First-principles data

Task: estimate the r2SCAN meta-GGA result for PbZn4Se5 (space group I-4m2).
Answer: theoretical density 5.630 g/cc, nearest-neighbor distance averaged over all atoms 2.512 angstrom, lattice constant a 4.085 angstrom, length of lattice vector c 30.52 angstrom and avg. 1NN shell distance (Se site) 2.466 angstrom

Task: estimate the DFT (PBEsol) result for orthorhombic HgMgSi2As4 (space group Fmm2).
Answer: theoretical density 5.106 g/cc and nearest-neighbor distance averaged over all atoms 2.446 angstrom

Task: estimate the r2SCAN meta-GGA result for orthorhombic IrFeLaAsP (space group C222).
Answer: theoretical density 9.162 g/cc, nearest-neighbor distance averaged over all atoms 2.482 angstrom, lattice constant a 5.563 angstrom, b-axis length 11.51 angstrom, length of lattice vector c 5.579 angstrom and average distance from the Fe site to its 4 nearest neighbors 2.332 angstrom

Q: What does DFT (PBEsol) give for orthorhombic Cu3Al2Ni (space group Pmmm)?
A: The theoretical density is 7.030 g/cc, the nearest-neighbor distance averaged over all atoms is 2.486 angstrom, the lattice constant a is 2.908 angstrom, the b-axis length is 2.929 angstrom, the length of lattice vector c is 8.412 angstrom and the average distance from the Al site to its 12 nearest neighbors is 2.620 angstrom.

Task: estimate the r2SCAN meta-GGA result for tetragonal Zr4CoN5 (space group I4/m) (AFM stacking of FM (110) layers).
Answer: theoretical density 7.019 g/cc and nearest-neighbor distance averaged over all atoms 2.233 angstrom

Task: estimate the r2SCAN meta-GGA result for monoclinic W5Nb4 (space group C2/m).
Answer: theoretical density 14.23 g/cc, nearest-neighbor distance averaged over all atoms 2.757 angstrom, lattice constant a 9.712 angstrom, b-axis length 4.550 angstrom, length of lattice vector c 8.359 angstrom and angle between the a and c axes of the conventional cell 125.4 deg

Task: estimate the r2SCAN+rVV10 result for SiSbTe3 (space group P1).
Answer: theoretical density 5.931 g/cc, nearest-neighbor distance averaged over all atoms 2.811 angstrom, lattice constant a 7.046 angstrom, b-axis length 7.066 angstrom and length of lattice vector c 10.62 angstrom

Task: estimate the r2SCAN meta-GGA result for tetragonal Fe5Ge3 (space group I4/mcm).
Answer: theoretical density 8.044 g/cc, nearest-neighbor distance averaged over all atoms 2.421 angstrom, lattice constant a 9.225 angstrom, length of lattice vector c 4.824 angstrom and avg. 1NN shell distance (Fe site) 2.629 angstrom

Task: estimate the r2SCAN meta-GGA result for orthorhombic Co5Cr2Ta (space group Cmmm).
Answer: theoretical density 10.67 g/cc, nearest-neighbor distance averaged over all atoms 2.414 angstrom, lattice constant a 7.128 angstrom, b-axis length 7.235 angstrom, length of lattice vector c 3.497 angstrom and average distance from the Ta site to its 12 nearest neighbors 2.584 angstrom

Task: estimate the r2SCAN meta-GGA result for Lu2TiNbO7 (space group Cm).
Answer: theoretical density 6.144 g/cc, nearest-neighbor distance averaged over all atoms 1.946 angstrom, lattice constant a 6.602 angstrom, b-axis length 9.405 angstrom, length of lattice vector c 5.335 angstrom and angle between the a and c axes of the conventional cell 100.5 deg

Q: What does r2SCAN meta-GGA give for L12 ScIr3 (space group Pm-3m)?
A: The theoretical density is 17.16 g/cc, the nearest-neighbor distance averaged over all atoms is 2.771 angstrom, the lattice constant a is 3.918 angstrom and the average distance from the Sc site to its 12 nearest neighbors is 2.771 angstrom.

Task: estimate the DFT (PBEsol) result for cubic FeMnTi2 (space group Pm-3m).
Answer: theoretical density 6.839 g/cc, nearest-neighbor distance averaged over all atoms 2.534 angstrom and lattice constant a 5.854 angstrom

Task: estimate the r2SCAN meta-GGA result for orthorhombic Ir2FeMo (space group Pmmm) (remark: not the ground state).
Answer: theoretical density 15.84 g/cc, nearest-neighbor distance averaged over all atoms 2.677 angstrom, lattice constant a 2.745 angstrom, b-axis length 3.751 angstrom, length of lattice vector c 5.459 angstrom and average distance from the Mo site to its 12 nearest neighbors 2.721 angstrom

Q: What does r2SCAN meta-GGA give for orthorhombic Ir4MnMo3 (space group Cmmm) (remark: doubtful)?
A: The theoretical density is 15.83 g/cc, the nearest-neighbor distance averaged over all atoms is 2.728 angstrom, the lattice constant a is 7.672 angstrom, the b-axis length is 7.782 angstrom, the length of lattice vector c is 3.907 angstrom and the average distance from the Mo site to its 12 nearest neighbors is 2.742 angstrom.

Task: estimate the r2SCAN meta-GGA result for cubic SnIrZrLi (space group P-43m).
Answer: theoretical density 9.848 g/cc, nearest-neighbor distance averaged over all atoms 2.742 angstrom and lattice constant a 6.510 angstrom

Q: What does r2SCAN meta-GGA give for Mg4NiPd2Ag (space group R-3m)?
A: The theoretical density is 6.281 g/cc, the nearest-neighbor distance averaged over all atoms is 2.667 angstrom, the lattice constant a is 4.464 angstrom, the length of lattice vector c is 21.91 angstrom and the average distance from the Ni site to its 8 nearest neighbors is 2.690 angstrom.